[PET-OMAD-S (machine-learned potential)] In7AlSb8 (space group Pmm2), -4.5% uniaxial strain along [001]: strain energy = 11.42 meV/atom, σ_uniaxial (tensile > 0) = -2.471 GPa
[HSE06+D3] PS2 (space group C2/m): effective mass of electrons = 0.48 m_0
[DFT-LDA] YAgCuZn (space group F-43m): DOS within ~0.2 eV of E_F = 0.707 states/eV per atom, Fermi-surface average of v_F = 4.841 10⁵ m/s
[DFT (PBEsol)] HfNiSi2 (space group Cmcm): E_form = -0.74 eV/atom
[LAK] Ti2V2C3 (space group R3m): DOS within ~0.2 eV of E_F = 0.384 states/eV per atom
[HSE06 hybrid DFT] V2Re7 (space group P-3m1), -0.8% biaxial strain in the (0001) plane: calculated VBM–CBM gap = 0.00 eV
[HSE06 hybrid DFT] ScPd2Li (space group Fm-3m): DOS within ~0.2 eV of E_F = 0.386 states/eV per atom, Fermi-surface average of v_F = 6.844 10⁵ m/s
[PET-OMAD-S (machine-learned potential)] In2AlN2Sb (space group P3m1): cell volume per atom = 18.4 Å3/atom
[RPA@r²SCAN] Sr2CrTaO6 (space group Fm-3m), spins ferromagnetic: E_form = -3.12 eV/atom
[r2SCAN meta-GGA] CrWNi10 (space group Cm) (remark: doubtful): net magnetic moment μ = 0.51 μ_B/atom
[DFT (PBEsol)] Mg2InSbO6 (space group R3), -1% uniaxial strain along [0001]: cell volume per atom = 11.2 Å3/atom
[SG4] Cd2HgZn2Te5 (space group R3m), R3m order with 30% unlike pairs (remark: doubtful: it includes the strain energy of another functional's geometry): configurational energy relative to the ordered R3m structure containing 20% unlike pairs = -0.370 meV/atom
[AK13] ZnInAlSeTe3 (space group P1) (remark: doubtful): reciprocal of the direction-averaged inverse hole effective mass = 0.379 m_0
[r2SCAN meta-GGA] Y2Ta2Rh3 (space group R-3m): density ρ = 9.591 g/cm3, mean distance to the closest neighbouring atom = 2.741 Å, lattice parameter along the a axis = 4.427 Å, lattice constant c = 25.97 Å, average of the 7 shortest interatomic distances from the Ta site = 2.676 Å
[r²SCAN+D3(BJ)] HfZr2PtTe8 (space group P2/m): E_form = -0.83 eV/atom
[BEEF-vdW] FeCoGa (space group I4mm): DOS within ~0.2 eV of E_F = 0.685 states/eV per atom, Fermi-surface average of v_F = 3.667 10⁵ m/s, spin polarisation of the electronic states near the Fermi level = -43.37 %, max. atomic spin moment m_s = 2.433 Bohr magnetons